According to r2SCAN meta-GGA, strontium zirconium selenide (SrZrSe₃) (No. 62) has a computed energy band gap of 0.48 eV.